Simulation summary

pristine NiSi(010) in the Pnma setting with b as the smallest lattice parameter, N atom (bonded to 2 C and Si, and to Si of the surface) of intact adsorbed SiMe3(NMe2), 0.89 nm⁻² coverage
functional: r2SCAN+rVV10
remark: the thin slab distorts; the surface is metastable, as it has a lower form
bond length N-C: 1.49 Å
bond length N-Si: 1.87 Å
bond length N-Si (to the surface): 2.02 Å
height above the adsorbate-free surface's top heavy atom: 2.1 Å

amorphous HfO2 bearing 6.7 OH groups per square nanometer, N atom (bonded to 2 C and Si) of intact adsorbed SiMe2(NMe2)2, 0.84 nm⁻² coverage
functional: r2SCAN+rVV10
remark: one small patch, and a learned potential made the glass
bond length N-C: 1.45 Å
bond length N-Si: 1.71 Å
height above the adsorbate-free surface's top heavy atom: 1.2 Å

bare amorphous InGaZnO4, N atom (bonded to 2 C and Hf) of intact adsorbed Hf(NMe2)4, coverage 0.86 per nm²
functional: r2SCAN+rVV10
remark: one small patch, and a learned potential made the glass; partly dissociated, with a bond stretched by over 18%
bond length N-C: 1.45 Å
bond length N-Hf: 2.05 Å
height above the adsorbate-free surface's top heavy atom: 2.5 Å

α-cristobalite SiO2(101) with 4.9 single silanols per nm², N atom (in C4H15HfN2O3Si; bonded to 2 C, Si and Hf) of the adsorbed product of the step Hf-O-H* + SiH(NMe2)3 → Hf-O-SiH(NMe2)2* + HNMe2 (earlier: HfCl4 binds at O-H and loses Cl as HCl, then H2O replaces the grafted group's Cl with OH, releasing HCl (three times)), coverage 0.61 per nm²
functional: r2SCAN+rVV10
remark: the product may have lower forms
bond length N-C: 1.47 Å
bond length N-Si: 1.80 Å
bond length N-Hf: 2.48 Å
height above the adsorbate-free surface's top heavy atom: 3.1 Å

amorphous Al2O3 bearing 7.2 OH groups per square nanometer, N atom (bonded to 2 C and Si, and to Al of the surface) of intact adsorbed SiMe2(NMe2)2, 0.90 nm⁻² coverage
functional: r2SCAN+rVV10
remark: one small patch, and a learned potential made the glass; the surface is metastable, as it has a lower form
bond length N-C: 1.50 Å
bond length N-Si: 1.83 Å
bond length N-Al (to the surface): 2.14 Å
height above the adsorbate-free surface's top heavy atom: 0.3 Å

clean RuAl(110), N atom (bonded to C and N, and to Ru of the surface) of intact adsorbed benzotriazole, 1.00 nm⁻² coverage
functional: r2SCAN+rVV10
bond length N-C: 1.37 Å
bond length N-N: 1.37 Å
bond length N-Ru (to the surface): 2.18 Å
height above the adsorbate-free surface's top heavy atom: 1.9 Å